Simulation summary

Compound; Symmetry; Case; Functional; Volume [Å³ per atom]
Hf2Ti2AlN3; P63/mmc; -2% biaxial strain in the (0001) plane; PET-MAD-S 1.6 (machine-learned potential); 12.2
Pb6SeTe5; P-3m1, #164; -; r²SCAN; 34.0
SrSnO2S; P4/mmm; -; GGA-PBEsol; 17.0
Pt2PdNiSi4; Pm, #6; biaxially strained by -2% in the (100) plane; MACE-MPA-0 (machine-learned potential); 14.1